When FeMoO3 [Pnma] is calculated with r2SCAN+U, the magnetisation with non-collinear order allowed is 0.00 T and the net magnetic moment per magnetic atom with unconstrained spin directions is 0.00 μ_B.
We ran r2SCAN+U on CaMn3O12Tc4 [Im-3] and found that its magnetisation with non-collinear order allowed is 0.54 T.
We ran r2SCAN+U on Fe3MoO6 [Ia-3] and found that its magnetisation with non-collinear order allowed is 0.00 T and its stabilization energy of the lowest collinear or noncollinear state relative to the ferromagnet is 156 meV per magnetic atom.
When C2CrF12Fe3O4 [Cm] is calculated with r2SCAN+rVV10, the magnetisation with non-collinear order allowed is 0.06 T and the net magnetic moment per magnetic atom with unconstrained spin directions is 0.34 μ_B.